Calculated properties

At the DFT (r2SCAN) level, Li4PaU3S8 (space group R-3m, No. 166) shows a ΔHf of -1.73 eV atom⁻¹.
At the r²SCAN+U+rVV10 level, Cr(SO4)2Cl (space group C2/m, No. 12) shows a computed bandgap of 0.00 eV.
According to DFT (r2SCAN), Zr4SnN2S (space group P-6m2) has a hyperbolic window width of 0.00 eV and an interband ε2 averaged over 800–2500 nm of 33.
According to DFT (r2SCAN), LaScZn2In2 (space group P3m1, No. 156) has a single-crystal elastic constant C11 of 140 GPa, a single-crystal elastic constant C12 of 45.6 GPa, a single-crystal elastic constant C13 of 38.0 GPa, a single-crystal elastic constant C33 of 101 GPa, a single-crystal elastic constant C44 of 56.9 GPa and a single-crystal elastic constant C14 of 0.3 GPa.
At the r²SCAN+rVV10 level, C32H26N2O4 (space group P-1, No. 2) shows a me* (DOS) of 2.1 m₀, a conduction band effective density of states Nc at room temperature of 7.6e+19 cm⁻³, a spacing of the two lowest CBs of 1.37 eV, a valence-band hole effective mass of 2.9 m₀, a valence-band density-of-states effective mass of 5.2 m₀ and a NV (300 K) of 2.9e+20 cm⁻³.
At the DFT (r2SCAN) level, beta-AgBiSe2 shows a Se-site Vzz of 0.25 ×10²¹ V/m² and an electric field gradient asymmetry η at the selenium nucleus of 0.00.
According to DFT (r2SCAN), Ca2Pd3Al9 (space group Cmcm) has an average Bader volume of Ca of 13.2 Å3, an average Bader volume of Pd of 32.8 Å3 and an average Bader volume of Al of 12.8 Å3.
According to hybrid DFT (HSE06), SrCaSn2Br8 (space group P2/m, No. 10) has a computed lowest direct bandgap of 3.25 eV, a computed band-gap energy (incl. SOC) of 3.17 eV and a computed minimum direct band gap with spin-orbit coupling of 3.17 eV.
At the r²SCAN+rVV10 level, SrCa2GaN (space group P4/mmm, No. 123) shows a real permittivity ε′ at 633 nm of 3.9 and an ε″(633 nm) of 5.2.
According to r²SCAN+rVV10, Sr2N (space group R-3m, No. 166) has an unsigned quadrupole coupling constant (QCC) of N of 0.407 MHz and a highest nuclear quadrupole resonance frequency of nitrogen of 0.305 MHz.
At the r²SCAN+rVV10 shifted to the HSE06 gap level, Sr4PBr5 (space group C2/m, No. 12) shows a refractive index n for 589 nm light polarised normal to (001) of 1.98, a refractive index along the a axis at 589 nm of 2.01 and a refractive index at 589 nm for light polarized along b of 2.04.
At the DFT (r2SCAN) level, RbSr2IO6 (space group R-3) shows an electron effective mass of 0.59 m₀.
At the r²SCAN+rVV10 level, C10H23NOZn (space group P-1, No. 2) shows an energy offset between the first and second valence bands of 0.38 eV.
According to DFT (r2SCAN), Sc3NiPd2Al3 (space group P-62m, No. 189) has a V/N of 16.9 A^3/atom.
At the hybrid DFT (HSE06) level, RbSm(CO3)2 (space group C2/c, No. 15) (remark: 4f levels left out) shows a computed lowest direct bandgap of 6.10 eV.
At the r²SCAN+rVV10 level, Sr9Bi3N2 (space group P-3m1, No. 164) shows a N-site Vzz of 0.11 ×10²¹ V/m², an electric field gradient asymmetry η at the nitrogen nucleus of 0.00, an unsigned quadrupole coupling constant (QCC) of N of 0.052 MHz and a highest nuclear quadrupole resonance frequency of nitrogen of 0.039 MHz.